## CrPO5 (P4/n)
vdW-DF-cx results
electron effective mass: 2.69 m0

## SnC (R3m, No. 160), -1.5% biaxial strain in the (0001) plane
r2SCAN meta-GGA results
electron effective mass: 0.09 m0

## Sc₂InGaO₆ (R3, No. 146)
DFT (PBEsol) results
electron effective mass: 0.42 m0

## Na₅Cl₃I₂ (C2/m, No. 12), -0.5% biaxial strain in the (001) plane
DFT (PBE) results
electron effective mass: 0.35 m0